First-principles data

According to r2SCAN+rVV10, the reaction AlCH3(g) + H* → AlH(CH3)* (insertion in a surface bond) at a surface In atom on InN(0001) surface with hydrogen adatoms (θ_H = 0.75 ML, cell area 1.30 nm²) (remark: a carrier lies partly on the slab's underside) has a zero-point vibrational contribution to the activation energy out of the adsorbed precursor state of -0.07 eV, a ZPE contribution to the saddle-point energy relative to the separated reactants of 0.08 eV, a zero-point energy correction to the adsorption energy before reaction of 0.14 eV and a change in zero-point energy from the separated reactants to the product of 0.10 eV. At the r2SCAN+rVV10 level, the reaction Ga(CH3)2* → GaCH3* + CH3* (decomposition of an adsorbed fragment; the group's CH3 moves to a surface Ge atom that is three or more bonds from its site, and its Ga atom bonds to a surface Ge atom that is bonded to its site) at neighbouring atoms of two dimers in one row (Ge-Ga(CH3)2 and Ge-CH3) on otherwise clean Ge(001)-(2×1) surface (in-plane supercell area 2.56 nm²) (remark: the surface rearranged as it relaxed) shows a ZPVE correction to the activation barrier of -0.01 eV and a ΔZPE of reaction of 0.03 eV. At the r2SCAN+rVV10 level, the etch step *AlF + *O + HF(g) + H2O(g) → *AlF-F + *O-H + H2O(g) (HF splitting its H-F bond over AlF and O, with H2O as the proton's relay) on a-Al$_{2}$O$_{3}$ (7.2 F/nm²) (site with one Al atom bonded in the initial state to F at 1.78 Å and to O at 1.80, 1.88, 1.88 and 1.88 Å, surface supercell of 1.11 nm²) (remark: one patch of a glass that a learned potential made; one site of one small amorphous model; the saddle covers only a later part of the step; the surface is metastable, as it has a lower form) shows a zero-point correction to the activation barrier (from the start of the path) of 0.00 eV and a vibrational zero-point correction to the saddle-point energy relative to the infinitely separated reactants of 0.20 eV. At the r2SCAN+rVV10 level, the reaction O-MoCl4* + H2O2 → O-MoCl3(OOH)* + HCl (co-reactant's ligand exchange; following O-H* + MoCl5 → O-MoCl4* + HCl; the grafted Mo is bonded to one O of the surface) on α-cristobalite SiO$_{2}$(101) with 4.9 single Si-OH groups per nm² (in-plane supercell area 1.63 nm²) (remark: the saddle may be that of another motion) shows a zero-point vibrational contribution to the activation energy out of the adsorbed precursor state of -0.14 eV and a ZPE contribution to the saddle-point energy relative to the separated reactants of -0.04 eV. At the r2SCAN+rVV10 level, the etch step (*Si)2(*SiBr)SiBr + NH3(g) → (*Si)2(*SiBr)Si(NH2) + HBr(g) (NH3 replacing Br) on (100) silicon with a 2×1 dimer reconstruction and every dimer atom singly Br-terminated (A$_{cell}$ = 1.18 nm²) shows a barrier ZPE correction (referenced to the adsorbed initial state) of -0.09 eV, a vibrational zero-point correction to the saddle-point energy relative to the infinitely separated reactants of -0.06 eV, a ZPE correction to the reactant adsorption energy of 0.03 eV and a zero-point vibrational energy (ZPVE) correction to the reaction energy, with reactants and products at infinite separation of -0.10 eV. At the r2SCAN+rVV10 level, the reaction C(CH3)3* → H* + CH2C(CH3)2(g) (β-hydride elimination; the group's β H atom goes to a surface As atom that is bonded to its site) at two bonded surface atoms (Ga-C(CH3)3 and bare As) on otherwise clean 2×2 reconstruction of the GaAs(111)A face (in-plane supercell area 1.66 nm²) shows a ZPVE correction to the activation barrier of -0.19 eV and a ZPE(separated products) − ZPE(initial state) of -0.14 eV. At the r2SCAN+rVV10 level, the reaction H* + H* → H2(g) (recombinative desorption) at two top atoms that face each other across a trough (In-H and P-H) on otherwise clean InP(110) surface (in-plane supercell area 1.47 nm²) shows a ZPVE correction to the activation barrier of -0.10 eV and a ZPE(separated products) − ZPE(initial state) of -0.11 eV. At the r2SCAN+rVV10 level, the etch step *RuF2 + *F → RuF3(g) (the Ru is an adatom, and takes F from the terrace) on RuAl(110) with 1.0 F per nm² on its terrace (1.00 nm² cell) (remark: r2SCAN+rVV10's magnetism here may be an artefact) shows a zero-point vibrational energy correction to the activation barrier of -0.02 eV. According to r2SCAN+rVV10, the etch step *TaOCl + *Cl → TaOCl2(g) (the Ta is an adatom, and takes Cl from the terrace) on Ta(110) whose terrace holds 3.3 Cl atoms per nm² (1.23 nm² slab cell) has a zero-point vibrational energy correction to the activation barrier of -0.01 eV. At the r2SCAN+rVV10 level, the reaction MeOH → OMe* + H* (dissociative adsorption) on bare monoclinic HfO2(-111) (1.31 nm² cell) shows a ZPVE correction to ΔE‡ referenced to the adsorbed reactants of -0.08 eV, a ΔE$_{ZPE}$ of the TS, referenced to infinitely separated reactants of -0.06 eV, a zero-point energy correction to the adsorption energy before reaction of 0.02 eV and a ZPE contribution to the product energy relative to the separated reactants of 0.02 eV.